First-principles data

With HSE, we obtain for Al at the Zr position next to Cl at the O position in m-ZrO2 (charge +1, spin 1/2, on the O site with 3 Zr at a mean 2.09 Å, about C1 symmetry, nucleus: O with 3 Zr at 2.17 to 2.24 Å, with the most spin) (remark: this charge is never the stable one) an isotropic hyperfine interaction with the oxygen-17 nucleus of -50.8 MHz, a ¹⁷O anisotropic hfi parameter (A∥ − a)/2 of -121 MHz, an electric quadrupole interaction constant eQV_zz/h of O-17 of -13.0 MHz, an EFG asymmetry parameter η of 0.01, a Voronoi spin population of the atom of 0.793 electrons and a l = 0 projected spin population in the atom's PAW sphere of 0.012 electrons. With r2SCAN+rVV10, we obtain for Ti(NMe2)4 adsorbed on hydroxylated rutile SnO2(110), with 4.7 terminal OH and 4.7 bridging OH per nm² (coverage 0.78 per nm², reacted: TiC8H25N4 (with H from the surface, on O)) (remark: not checked against measurements; depends on the slab's thickness; other products may be lower) a reactive adsorption energy from the gas (negative if exothermic) of -1.73 eV.